Relaxed structures from a DFT study of W at the coincidence interface of Ir(111) with Al-terminated α-Al2O3(0001)

They can include metastable forms and reference structures, such as a clean host or a free molecule. Learned potentials proposed many of the starting structures, and made any amorphous part.

A periodic cell (Al32Ir71O48W), relaxed in r2SCAN with the first 28 atoms held:
152
Lattice="8.1561 4.7089 0 -8.1561 4.7089 0 0 0 22.6307" pbc="T T T"
O 1.307 0.859 19.34
O 2.683 3.057 19.34
O -2.771 3.213 19.34
O 0.092 3.15 19.34
O 5.385 3.213 19.34
O -1.395 5.411 19.34
O 6.761 5.411 19.34
O -3.987 5.504 19.34
O 4.17 5.504 19.34
O 1.307 5.568 19.34
O 2.683 7.766 19.34
O 0.092 7.859 19.34
Al -1.358 2.355 19.855
Al -5.436 4.71 19.855
Al 2.72 4.71 19.855
Al -1.358 7.064 19.855
Ir 1.306 0.819 21.893
Ir 2.718 3.076 21.893
Ir -2.772 3.174 21.893
Ir 0.058 3.17 21.893
Ir 5.384 3.174 21.893
Ir -1.36 5.43 21.893
Ir 6.796 5.43 21.893
Ir -4.02 5.525 21.893
Ir 1.306 5.528 21.893
Ir 4.136 5.525 21.893
Ir 2.718 7.785 21.893
Ir 0.058 7.879 21.893
Ir -1.358 2.353 1.435
Ir -5.438 4.708 1.435
Ir 2.72 4.709 1.438
Ir -1.358 7.065 1.435
Ir 0.001 0 1.48
Ir -4.081 2.357 1.475
Ir 1.357 2.354 1.474
Ir -2.718 4.71 1.478
Ir 0.001 4.705 1.475
Ir 5.44 4.708 1.474
Ir -4.073 7.065 1.475
Ir 1.361 7.067 1.474
Ir -2.728 1.577 3.641
Ir -5.425 6.284 3.641
Ir 0 6.267 3.642
Ir 0 1.569 3.664
Ir -6.797 3.926 3.664
Ir -4.08 3.927 3.662
Ir -1.357 3.921 3.662
Ir 1.361 3.921 3.661
Ir 4.082 3.927 3.662
Ir -2.715 6.281 3.662
Ir 2.717 6.28 3.661
Ir -1.356 8.633 3.664
Ir -1.349 0.781 5.899
Ir 1.353 0.781 5.901
Ir -5.433 3.139 5.897
Ir -2.716 3.141 5.908
Ir 0.001 3.143 5.897
Ir 2.72 3.14 5.907
Ir 5.437 3.139 5.899
Ir -4.077 5.495 5.907
Ir -1.357 5.495 5.907
Ir 1.362 5.496 5.908
Ir 4.08 5.495 5.907
Ir 0.002 7.859 5.899
Ir -1.341 2.332 8.083
Ir 1.345 2.334 8.08
Ir -4.073 2.356 8.122
Ir 4.08 2.356 8.124
Ir -5.462 4.707 8.083
Ir -2.716 4.711 8.09
Ir 0.004 4.712 8.121
Ir 2.722 4.71 8.092
Ir 5.468 4.709 8.079
Ir -1.344 7.089 8.082
Ir 1.35 7.091 8.08
W 0.004 0.002 8.166
Ir -2.67 1.541 10.306
Ir 2.668 1.542 10.303
Ir 0.003 1.617 10.294
Ir -6.755 3.9 10.294
Ir -1.415 3.9 10.294
Ir 1.415 3.897 10.295
Ir 6.756 3.902 10.292
Ir -4.069 3.984 10.296
Ir 4.077 3.985 10.296
Ir -2.67 6.244 10.296
Ir 2.667 6.245 10.294
Ir 0.003 6.335 10.306
Al -4.077 2.355 12.337
Al 4.078 2.355 12.337
Al 0.001 4.71 12.336
Al 0.001 0.001 12.357
O 2.629 1.559 12.848
O 1.415 3.849 12.842
O -1.45 3.912 12.84
O -4.043 4.011 12.841
O 4.117 4.01 12.841
O -2.661 6.207 12.84
O 5.493 6.206 12.846
O 2.627 6.27 12.84
O 0.037 6.363 12.847
O 0.04 1.653 12.862
O 6.707 3.917 12.863
O 1.412 8.559 12.862
Al 2.72 4.71 13.747
Al -1.358 2.356 13.754
Al -5.436 4.709 13.755
Al -1.359 7.064 13.754
Al 1.36 2.355 14.017
Al -2.718 4.71 14.011
Al 5.439 4.709 14.017
Al 1.36 7.065 14.017
O -1.366 0.896 15.003
O -2.621 3.092 14.995
O -0.09 3.083 14.999
O -5.44 3.248 14.999
O 2.714 3.249 14.995
O -6.696 5.446 15.003
O -4.167 5.434 14.995
O 1.458 5.445 14.995
O 3.987 5.435 14.994
O -1.365 5.602 14.995
O -2.623 7.798 14.999
O -0.091 7.787 15.003
Al 0.001 0.001 15.854
Al -4.076 2.355 15.852
Al 4.078 2.354 15.852
Al 0.001 4.711 15.852
Al -1.357 2.355 16.338
Al -5.436 4.709 16.338
Al 2.72 4.71 16.335
Al -1.359 7.064 16.338
O 0.008 1.462 17.191
O 2.812 1.631 17.19
O -4.07 3.816 17.19
O 4.085 3.816 17.189
O -1.268 3.985 17.19
O 1.263 3.974 17.189
O 6.888 3.985 17.191
O 0.007 6.17 17.19
O -2.815 6.327 17.19
O 2.811 6.339 17.189
O 5.341 6.329 17.189
O 1.263 8.682 17.191
Al 1.36 2.356 18.174
Al -2.718 4.71 18.174
Al 5.438 4.709 18.174
Al 1.361 7.064 18.174
Al 0.001 0.001 18.437
Al -4.077 2.355 18.436
Al 4.079 2.355 18.436
Al 0.001 4.709 18.436

A periodic cell (Al32Ir71O48W), relaxed in r2SCAN with the first 28 atoms held:
152
Lattice="8.1561 4.7089 0 -8.1561 4.7089 0 0 0 22.6307" pbc="T T T"
O 1.307 0.859 19.34
O 2.683 3.057 19.34
O -2.771 3.213 19.34
O 0.092 3.15 19.34
O 5.385 3.213 19.34
O -1.395 5.411 19.34
O 6.761 5.411 19.34
O -3.987 5.504 19.34
O 4.17 5.504 19.34
O 1.307 5.568 19.34
O 2.683 7.766 19.34
O 0.092 7.859 19.34
Al -1.358 2.355 19.855
Al -5.436 4.71 19.855
Al 2.72 4.71 19.855
Al -1.358 7.064 19.855
Ir 1.306 0.819 21.893
Ir 2.718 3.076 21.893
Ir -2.772 3.174 21.893
Ir 0.058 3.17 21.893
Ir 5.384 3.174 21.893
Ir -1.36 5.43 21.893
Ir 6.796 5.43 21.893
Ir -4.02 5.525 21.893
Ir 1.306 5.528 21.893
Ir 4.136 5.525 21.893
Ir 2.718 7.785 21.893
Ir 0.058 7.879 21.893
Ir -1.357 2.354 1.436
Ir -5.437 4.711 1.436
Ir 2.718 4.708 1.436
Ir -1.359 7.064 1.438
Ir 0.001 0.003 1.472
Ir -4.077 2.355 1.475
Ir 1.36 2.355 1.485
Ir -2.722 4.711 1.479
Ir 0.004 4.708 1.471
Ir 5.442 4.713 1.479
Ir -4.079 7.061 1.472
Ir 1.36 7.06 1.479
Ir -1.368 3.93 3.641
Ir 4.089 3.932 3.642
Ir 1.361 8.622 3.641
Ir -2.713 1.572 3.663
Ir 0.003 1.573 3.667
Ir 2.717 1.571 3.667
Ir -4.081 3.928 3.663
Ir 1.361 3.922 3.667
Ir -2.72 6.281 3.662
Ir 0.001 6.277 3.663
Ir 2.72 6.274 3.663
Ir -1.355 8.635 3.663
Ir -1.359 0.785 5.901
Ir 1.36 0.795 5.907
Ir -5.434 3.14 5.907
Ir -2.717 3.14 5.908
Ir 0.01 3.138 5.907
Ir 2.714 3.134 5.907
Ir 5.438 3.14 5.907
Ir -4.075 5.494 5.9
Ir -1.355 5.494 5.906
Ir 1.362 5.497 5.901
Ir 4.08 5.496 5.907
Ir 0.001 7.851 5.906
Ir 0.015 0.024 8.12
Ir -4.075 2.357 8.126
Ir -1.327 2.356 8.088
W 1.362 2.356 8.144
Ir 4.056 2.353 8.121
Ir -5.448 4.738 8.089
Ir -2.715 4.71 8.085
Ir 0.018 4.69 8.123
Ir 2.704 4.687 8.088
Ir 5.439 4.71 8.086
Ir -1.357 7.065 8.085
Ir 1.363 7.066 8.085
Ir -0.005 1.637 10.302
Ir -1.412 3.897 10.305
Ir 1.422 3.898 10.302
Ir 6.738 3.89 10.296
Ir -4.069 3.975 10.297
Ir 4.082 3.984 10.306
Ir -5.491 6.239 10.301
Ir -2.659 6.247 10.297
Ir 5.48 6.247 10.297
Ir 0.001 6.346 10.297
Ir 2.671 6.26 10.295
Ir 1.411 8.602 10.307
Al -4.077 2.355 12.337
Al 4.089 2.361 12.339
Al -0.008 4.714 12.338
Al 0.001 9.408 12.338
O 0.038 1.649 12.839
O 2.634 1.563 12.838
O -1.452 3.912 12.848
O 1.41 3.854 12.838
O 6.704 3.913 12.849
O -4.041 4.01 12.841
O 4.115 4.013 12.848
O 5.495 6.205 12.842
O 2.628 6.268 12.843
O 0.038 6.366 12.849
O 1.419 8.559 12.847
O -2.661 6.204 12.85
Al -5.434 4.712 13.749
Al -1.357 2.353 13.75
Al 2.717 4.71 13.75
Al -1.358 7.064 13.756
Al 1.361 2.355 14.008
Al -2.717 4.708 14.016
Al 5.438 4.71 14.016
Al 1.362 7.064 14.015
O -1.364 0.894 14.996
O -2.621 3.09 14.996
O -0.089 3.08 14.993
O -5.441 3.249 14.995
O 2.713 3.248 14.992
O -6.698 5.446 14.992
O -4.168 5.435 14.995
O 1.457 5.445 14.996
O 3.987 5.436 14.996
O -1.364 5.602 14.998
O -2.621 7.8 14.998
O -0.089 7.79 14.998
Al 0.002 0.001 15.852
Al -4.077 2.355 15.852
Al 4.078 2.356 15.852
Al 0.001 4.708 15.852
Al -1.358 2.355 16.336
Al -5.436 4.71 16.336
Al 2.72 4.71 16.336
Al -1.358 7.064 16.339
O 0.008 1.462 17.188
O 2.81 1.631 17.188
O -4.07 3.816 17.189
O 4.085 3.816 17.189
O -1.267 3.984 17.189
O 1.263 3.973 17.188
O 6.889 3.985 17.189
O 0.008 6.17 17.19
O -2.815 6.328 17.189
O 2.811 6.34 17.189
O 5.341 6.328 17.189
O 1.263 8.683 17.188
Al 1.36 2.355 18.174
Al -2.718 4.71 18.174
Al 5.439 4.71 18.174
Al 1.361 7.064 18.174
Al 0.001 0.001 18.437
Al -4.077 2.355 18.437
Al 4.079 2.355 18.437
Al 0.002 4.71 18.437

A periodic cell (Al32Ir71O48W), relaxed in r2SCAN with the first 28 atoms held:
152
Lattice="8.1561 4.7089 0 -8.1561 4.7089 0 0 0 22.6307" pbc="T T T"
O 1.307 0.859 19.34
O 2.683 3.057 19.34
O -2.771 3.213 19.34
O 0.092 3.15 19.34
O 5.385 3.213 19.34
O -1.395 5.411 19.34
O 6.761 5.411 19.34
O -3.987 5.504 19.34
O 4.17 5.504 19.34
O 1.307 5.568 19.34
O 2.683 7.766 19.34
O 0.092 7.859 19.34
Al -1.358 2.355 19.855
Al -5.436 4.71 19.855
Al 2.72 4.71 19.855
Al -1.358 7.064 19.855
Ir 1.306 0.819 21.893
Ir 2.718 3.076 21.893
Ir -2.772 3.174 21.893
Ir 0.058 3.17 21.893
Ir 5.384 3.174 21.893
Ir -1.36 5.43 21.893
Ir 6.796 5.43 21.893
Ir -4.02 5.525 21.893
Ir 1.306 5.528 21.893
Ir 4.136 5.525 21.893
Ir 2.718 7.785 21.893
Ir 0.058 7.879 21.893
Ir -1.359 2.354 1.446
Ir -5.438 4.71 1.442
Ir 2.721 4.71 1.442
Ir -1.359 7.061 1.442
Ir 0.002 0.003 1.471
Ir -4.075 2.353 1.471
Ir 1.358 2.353 1.475
Ir 4.079 2.355 1.475
Ir -2.715 4.709 1.475
Ir -0.002 4.709 1.472
Ir 5.437 4.712 1.475
Ir 1.36 7.064 1.478
Ir -4.089 3.932 3.642
Ir 1.372 3.931 3.641
Ir -1.358 8.62 3.641
Ir -2.715 1.572 3.666
Ir -0.002 1.572 3.666
Ir 2.717 1.572 3.663
Ir -6.798 3.927 3.663
Ir -1.358 3.921 3.666
Ir 4.082 3.928 3.664
Ir -2.717 6.275 3.663
Ir 0.001 6.276 3.664
Ir 2.724 6.28 3.664
Ir -1.355 0.793 5.906
Ir -5.434 3.139 5.906
Ir -2.71 3.135 5.907
Ir -0.007 3.138 5.907
Ir 2.721 3.139 5.907
Ir 5.439 3.141 5.908
Ir -6.793 5.494 5.901
Ir -4.075 5.496 5.908
Ir -1.357 5.496 5.9
Ir 1.36 5.494 5.907
Ir 4.078 5.494 5.902
Ir 0.002 7.852 5.906
Ir -0.008 0.025 8.124
Ir -4.049 2.356 8.122
W -1.357 2.356 8.144
Ir 1.332 2.352 8.085
Ir 4.081 2.356 8.124
Ir -5.433 4.71 8.088
Ir -2.698 4.685 8.086
Ir -0.012 4.69 8.122
Ir 2.72 4.709 8.089
Ir 5.455 4.737 8.085
Ir -1.357 7.066 8.088
Ir 1.362 7.065 8.082
Ir 0.012 1.634 10.302
Ir -1.421 3.901 10.301
Ir 1.411 3.895 10.306
Ir 6.745 3.895 10.305
Ir -4.075 3.983 10.307
Ir 4.077 3.976 10.297
Ir 2.659 6.248 10.296
Ir 5.49 6.238 10.302
Ir -5.479 6.25 10.294
Ir -2.673 6.257 10.296
Ir 0.005 6.346 10.297
Ir 1.417 8.597 10.297
Al -4.086 2.36 12.34
Al 4.079 2.355 12.337
Al 0.011 4.716 12.339
Al 0.002 9.408 12.339
O 0.037 1.649 12.838
O 2.627 1.559 12.843
O 1.417 3.848 12.848
O -1.444 3.916 12.838
O 6.703 3.914 12.848
O -4.039 4.012 12.848
O 4.115 4.011 12.842
O -2.661 6.205 12.841
O 5.489 6.209 12.839
O 2.626 6.267 12.85
O 1.418 8.559 12.849
O 0.038 6.367 12.85
Al -1.358 2.355 13.745
Al -5.435 4.711 13.754
Al 2.721 4.708 13.753
Al -1.36 7.064 13.753
Al 1.36 2.353 14.013
Al -2.715 4.71 14.012
Al 5.437 4.711 14.013
Al 1.36 7.064 14.018
O -1.364 0.895 14.993
O -2.62 3.091 14.993
O -0.09 3.08 14.993
O -5.441 3.249 14.998
O 2.714 3.248 14.996
O -6.699 5.446 14.996
O -4.167 5.436 14.996
O 1.458 5.444 14.998
O 3.989 5.435 14.996
O -1.365 5.603 14.996
O -2.622 7.8 14.995
O -0.091 7.79 14.998
Al 0 0.002 15.852
Al -4.075 2.356 15.852
Al 4.079 2.355 15.852
Al 0.001 4.708 15.852
Al -1.358 2.355 16.334
Al -5.436 4.71 16.338
Al 2.72 4.71 16.338
Al -1.358 7.064 16.338
O 0.007 1.462 17.188
O 2.811 1.63 17.189
O -4.07 3.816 17.189
O 4.086 3.816 17.189
O -1.267 3.984 17.188
O 1.263 3.973 17.189
O 6.888 3.985 17.189
O 0.008 6.17 17.189
O -2.815 6.328 17.189
O 2.811 6.339 17.189
O 5.341 6.328 17.188
O 1.263 8.683 17.189
Al 1.361 2.355 18.174
Al -2.717 4.71 18.174
Al 5.438 4.71 18.174
Al 1.361 7.064 18.174
Al 0.001 0.001 18.436
Al -4.077 2.355 18.437
Al 4.079 2.355 18.437
Al 0.001 4.71 18.436

A periodic cell (Al32Ir71O48W), relaxed in r2SCAN with the first 28 atoms held:
152
Lattice="8.1561 4.7089 0 -8.1561 4.7089 0 0 0 22.6307" pbc="T T T"
O 1.307 0.859 19.34
O 2.683 3.057 19.34
O -2.771 3.213 19.34
O 0.092 3.15 19.34
O 5.385 3.213 19.34
O -1.395 5.411 19.34
O 6.761 5.411 19.34
O -3.987 5.504 19.34
O 4.17 5.504 19.34
O 1.307 5.568 19.34
O 2.683 7.766 19.34
O 0.092 7.859 19.34
Al -1.358 2.355 19.855
Al -5.436 4.71 19.855
Al 2.72 4.71 19.855
Al -1.358 7.064 19.855
Ir 1.306 0.819 21.893
Ir 2.718 3.076 21.893
Ir -2.772 3.174 21.893
Ir 0.058 3.17 21.893
Ir 5.384 3.174 21.893
Ir -1.36 5.43 21.893
Ir 6.796 5.43 21.893
Ir -4.02 5.525 21.893
Ir 1.306 5.528 21.893
Ir 4.136 5.525 21.893
Ir 2.718 7.785 21.893
Ir 0.058 7.879 21.893
Ir -1.362 2.349 1.435
Ir -5.442 4.707 1.435
Ir 2.715 4.707 1.442
Ir -1.364 7.058 1.435
Ir 1.358 2.348 1.476
Ir -2.722 4.704 1.481
Ir -0.004 4.704 1.471
Ir 5.432 4.706 1.475
Ir -4.085 7.057 1.472
Ir 1.354 7.061 1.475
Ir 4.074 7.059 1.471
Ir -0.005 9.412 1.478
Ir -0.003 1.564 3.659
Ir -4.088 3.92 3.658
Ir -1.365 3.918 3.653
Ir 1.354 3.915 3.657
Ir 4.07 3.915 3.657
Ir -5.442 6.271 3.666
Ir -2.728 6.274 3.657
Ir -0.006 6.272 3.656
Ir 2.714 6.27 3.653
Ir 5.432 6.274 3.655
Ir -1.363 8.626 3.653
Ir 1.356 8.63 3.658
Ir -2.735 3.133 5.899
Ir -0.022 3.141 5.868
Ir 2.711 3.126 5.907
Ir -6.802 5.487 5.906
Ir -4.09 5.488 5.909
Ir -1.37 5.489 5.898
Ir 1.348 5.479 5.898
Ir 4.072 5.482 5.898
Ir 6.796 5.491 5.897
Ir -2.714 7.848 5.863
Ir 0 7.843 5.899
Ir 2.711 7.823 5.868
Ir 1.375 2.326 8.141
Ir -1.364 2.353 8.071
Ir -2.72 4.693 8.078
Ir -0.013 4.694 8.11
Ir 2.709 4.71 8.074
Ir 5.432 4.69 8.063
Ir -1.374 7.062 8.067
Ir 1.36 7.057 8.074
Ir 4.062 7.055 8.114
Ir -0.017 9.403 8.116
Ir -5.448 4.725 8.152
Ir -4.108 7.04 8.174
W 2.637 1.524 10.31
Ir -0.018 1.607 10.295
Ir -1.41 3.884 10.286
Ir 1.399 3.899 10.29
Ir 4.057 3.939 10.289
Ir -4.07 3.967 10.308
Ir -2.708 6.243 10.295
Ir 2.662 6.245 10.284
Ir 5.452 6.233 10.29
Ir -0.023 6.303 10.291
Ir -1.417 8.597 10.28
Ir 1.389 8.588 10.314
Al 0.001 4.715 12.341
Al 8.128 4.703 12.334
Al 4.088 7.033 12.339
Al -3.97 7.122 12.377
O 2.669 1.541 12.607
O -4.025 3.996 12.815
O 1.413 8.565 12.816
O 0.047 1.649 12.855
O -1.437 3.911 12.865
O 1.421 3.851 12.85
O 6.704 3.911 12.896
O 4.129 4.034 12.91
O -2.627 6.194 12.89
O 5.501 6.201 12.88
O 2.633 6.272 12.872
O 0.051 6.359 12.878
Al -5.424 4.721 13.694
Al -1.354 2.356 13.762
Al 2.718 4.717 13.771
Al -1.334 7.063 13.787
Al 1.345 2.375 14.009
Al -2.701 4.705 14.019
Al 1.371 7.068 14.019
Al 5.447 4.717 14.055
O -6.681 5.46 14.943
O -4.176 5.455 14.949
O -1.355 0.903 15.018
O -2.619 3.097 15.006
O -0.086 3.084 15.004
O 2.715 3.228 14.977
O -5.432 3.266 14.982
O 1.466 5.444 15.014
O 3.987 5.436 15.029
O -1.357 5.604 15.024
O -2.609 7.802 15.027
O -0.07 7.795 15.011
Al -4.076 2.364 15.857
Al 4.081 2.357 15.856
Al -8.139 4.718 15.85
Al 0.006 4.711 15.864
Al -1.356 2.357 16.346
Al -5.428 4.712 16.314
Al 2.723 4.72 16.349
Al -1.356 7.066 16.355
O 0.019 1.463 17.185
O 2.813 1.629 17.177
O -4.068 3.823 17.181
O 4.083 3.815 17.193
O -6.886 3.984 17.177
O -1.263 3.984 17.197
O 1.269 3.974 17.192
O 6.894 3.988 17.197
O 0.012 6.173 17.2
O -2.818 6.324 17.192
O 2.811 6.35 17.195
O 5.343 6.332 17.197
Al 1.364 2.355 18.175
Al -2.717 4.71 18.177
Al 5.44 4.71 18.178
Al 1.362 7.069 18.177
Al 0.002 0.003 18.437
Al -4.076 2.356 18.439
Al 0.003 4.71 18.442
Al -4.077 7.063 18.439

A slab (Al32Ir71O48W), relaxed in r2SCAN with the first 28 atoms held:
152
Lattice="8.1561 4.7089 0 -8.1561 4.7089 0 0 0 33.25" pbc="T T F"
O 1.308 0.858 13.185
O 0.092 3.149 13.185
O 2.684 3.057 13.185
O -2.77 3.213 13.185
O 5.386 3.213 13.185
O -1.394 5.411 13.185
O 6.762 5.411 13.185
O -3.986 5.504 13.185
O 4.17 5.504 13.185
O 1.308 5.567 13.185
O 2.684 7.766 13.185
O 0.092 7.858 13.185
Al -1.357 2.355 13.699
Al -5.436 4.709 13.699
Al 2.721 4.709 13.699
Al -1.357 7.064 13.699
Ir 1.307 0.819 15.738
Ir 2.719 3.075 15.738
Ir -2.771 3.173 15.738
Ir 0.058 3.17 15.738
Ir 5.385 3.173 15.738
Ir -1.359 5.43 15.738
Ir 6.797 5.43 15.738
Ir -4.02 5.525 15.738
Ir 1.307 5.528 15.738
Ir 4.136 5.525 15.738
Ir 2.719 7.784 15.738
Ir 0.058 7.879 15.738
Al 0.002 0 6.496
Al -4.076 2.355 6.496
Al 4.08 2.355 6.496
Al 0.002 4.709 6.497
O 2.613 1.553 6.673
O 0.041 1.671 6.673
O 1.429 3.84 6.673
O -1.465 3.908 6.673
O 6.691 3.908 6.673
O -4.037 4.026 6.673
O 4.119 4.026 6.673
O -2.649 6.194 6.673
O 5.507 6.194 6.673
O 2.613 6.262 6.672
O 0.041 6.38 6.672
O 1.429 8.549 6.673
Al -1.357 2.355 7.565
Al -5.436 4.709 7.565
Al 2.721 4.709 7.565
Al -1.357 7.064 7.565
Al 1.361 2.355 7.828
Al -2.717 4.709 7.829
Al 5.439 4.709 7.828
Al 1.361 7.064 7.828
O -1.354 0.888 8.834
O -2.629 3.085 8.833
O -0.089 3.091 8.833
O -5.432 3.243 8.833
O 2.724 3.243 8.834
O -6.707 5.439 8.833
O -4.167 5.445 8.833
O 1.449 5.439 8.833
O 3.989 5.445 8.834
O -1.354 5.597 8.833
O -2.629 7.794 8.833
O -0.089 7.8 8.833
Al 0.002 0 9.714
Al -4.076 2.355 9.714
Al 4.08 2.355 9.714
Al 0.002 4.709 9.714
Al -1.357 2.355 10.163
Al -5.436 4.709 10.162
Al 2.721 4.709 10.162
Al -1.357 7.064 10.163
O 0.006 1.463 11.034
O 2.811 1.628 11.034
O -4.072 3.817 11.034
O 4.084 3.817 11.034
O -1.267 3.982 11.034
O 1.266 3.974 11.034
O 6.889 3.982 11.034
O 0.006 6.172 11.034
O -2.812 6.329 11.034
O 2.812 6.337 11.034
O 5.344 6.329 11.034
O 1.266 8.683 11.034
Al 1.361 2.355 12.014
Al -2.717 4.71 12.015
Al 5.439 4.709 12.015
Al 1.361 7.063 12.015
Al 0.002 0 12.284
Al -4.076 2.355 12.284
Al 0.002 4.709 12.284
Al -4.076 7.064 12.284
Ir 0.001 0.003 17.945
Ir -4.077 2.354 17.948
Ir -1.357 2.353 17.913
Ir -5.437 4.711 17.913
Ir 0.004 4.707 17.945
Ir 2.718 4.707 17.913
Ir -4.079 7.061 17.945
Ir -1.359 7.063 17.916
Ir 1.36 2.355 17.962
Ir -2.721 4.711 17.956
Ir 5.442 4.712 17.957
Ir 1.361 7.06 17.956
Ir -2.715 1.571 20.139
Ir 0.003 1.572 20.142
Ir 2.719 1.57 20.142
Ir -4.078 3.926 20.139
Ir -1.367 3.929 20.12
Ir 1.361 3.922 20.141
Ir 4.089 3.931 20.12
Ir -2.719 6.28 20.138
Ir 0.002 6.277 20.139
Ir 2.721 6.277 20.139
Ir -1.355 8.634 20.139
Ir 1.361 8.622 20.119
Ir -1.356 0.786 22.375
Ir 1.362 0.796 22.381
Ir -5.435 3.14 22.378
Ir -2.716 3.14 22.378
Ir 0.012 3.135 22.381
Ir 2.712 3.134 22.382
Ir 5.439 3.141 22.378
Ir -4.076 5.495 22.374
Ir -1.356 5.493 22.378
Ir 1.362 5.493 22.374
Ir 4.081 5.494 22.379
Ir 0.003 7.849 22.378
Ir 0.018 0.022 24.584
Ir -4.076 2.356 24.576
Ir -1.331 2.357 24.58
Ir 4.055 2.355 24.584
Ir -5.449 4.732 24.581
Ir -2.716 4.711 24.579
Ir 0.015 4.686 24.585
Ir 2.708 4.688 24.581
Ir 5.44 4.71 24.582
Ir -1.356 7.063 24.571
Ir 1.363 7.063 24.579
W 1.362 2.355 24.658
Ir -4.065 3.913 26.742
Ir -2.7 6.276 26.742
Ir -0.002 6.295 26.742
Ir 2.725 6.294 26.743
Ir 5.427 6.276 26.743
Ir -1.367 8.623 26.743
Ir 0.018 1.58 26.771
Ir 2.706 1.58 26.772
Ir -6.794 3.924 26.759
Ir -1.358 3.924 26.759
Ir 1.364 3.906 26.772
Ir 4.08 3.925 26.759
